Crystal, Space group, experiment, Method, Remark, ΔEf [eV per atom]
InGaAlAs3, Cm, -, PET-OMat-S+D3(BJ) (machine-learned potential), -, -0.27
Y2MnIrPb2, P-4m2, -, PET-OMat-S (machine-learned potential), -, -0.33
Sb2O3, P-421c, "Sb4O6 (phase not stated): formation enthalpy = -1441 kJ/mol, or -1.493 eV/atom (298.15 K)", MACE-MPA-0 (machine-learned potential), -, -1.46
WGeSi, C2/m, -, MACE-MPA-0 (machine-learned potential), -, -0.15
Fe4Pt5Ni7, P-4m2, -, PBEsol, -, -0.16
NaHTeO4, P21/c, -, r²SCAN, -, -1.22
aluminum diboride, P6/mmm, "formation enthalpy = -67 kJ/mol, or -0.231 eV/atom (hexagonal)", PBEsol, -, -0.07
B2NSb, P3m1, -, PBEsol, -, 0.72
NbW3, Cmmm, -, PBE, doubtful: it includes the strain energy of another functional's geometry, -0.03
NbC, P-6m2, NbC (Fm-3m): formation enthalpy = -33.2 kcal/mol (298 K), PBE, -, -0.20
PbCd3Se4, Cm, -, PW91, doubtful: it includes the strain energy of another functional's geometry, -0.51
SrMnP2, P4/nmm, -, PBE, not the ground state; doubtful: it includes the strain energy of another functional's geometry, -0.67
IrCo2Al, P4/mmm, -, LDA, doubtful: it includes the strain energy of another functional's geometry, -0.26
GaPO4, I-4, "GaPO4 (trigonal, P3121): formation enthalpy = -1413 kJ/mol", MACE-MPA-0 (machine-learned potential), -, -2.31
B6N5P, P-6m2, -, rev-vdW-DF2, -, -0.57
CsCuCl2, Cmcm, -, r²SCAN, -, -1.41
tetragonal Ru2Sn3, -, -, PBE, doubtful: it includes the strain energy of another functional's geometry, -0.14
Al2AsSb, P3m1, -, PBEsol, doubtful: it includes the strain energy of another functional's geometry, -0.23
CsKPdF6, F-43m, -, SCAN, -, -2.31
TiTaW2Mo4, P4/mmm, -, vdW-DF2, -, -0.14
Al2InGa3N3Sb3, P31m, -, PBEsol, -, -0.17
HfNbC2, P-6m2, -, PBEsol, -, -0.62
MoCrBi4, C2, -, PBEsol, -, 0.41
MgMn7Cr4O16, C2, -, PBE+U, -, -2.26